| compound | symmetry | functional | volume [Å³/atom] |
|---|---|---|---|
| Pa$_4$CdO$_{10}$ | I4/m, tetragonal | r2SCAN | 13.3 |
| MgRuSi4 | I4/mcm | r2SCAN | 15.5 |
| AuRh$_3$Ca$_2$ | R$\bar{3}$m, rhombohedral | r2SCAN | 18.4 |
| Al$_7$Ir$_4$La$_3$ | C2/m, monoclinic | r2SCAN | 19.2 |
| YCe$_2$Rb$_3$S$_6$ | C2/m, monoclinic | r2SCAN+rVV10 | 28.7 |
| InZnCu$_2$Se$_4$ | I$\bar{4}$2m, tetragonal | r2SCAN | 23.0 |
| Cu3Mn3O8 | R-3m | r2SCAN+U | 10.3 |
| MnCaSe$_2$ | R$\bar{3}$m, rhombohedral | r2SCAN | 23.0 |
| RuFeV$_4$ | P4/mmm, tetragonal | r2SCAN | 13.0 |
| Ti2Pd3Al | Cmmm | r2SCAN | 15.1 |
| CoCa$_2$SrF$_8$ | P2/m, monoclinic | r2SCAN+U | 13.3 |
| AlMgY | Imma, orthorhombic | r2SCAN | 22.7 |
| GaCu$_4$La | F$\bar{4}$3m, cubic | r2SCAN | 15.8 |
| Sc2NiPt2Zn | Ibam | r2SCAN | 16.7 |
| Mg$_5$LaCa$_2$ | I4/mmm, tetragonal | r2SCAN | 28.9 |
| Cd$_2$BrCl$_3$ | Pm, monoclinic | r2SCAN+rVV10 | 25.8 |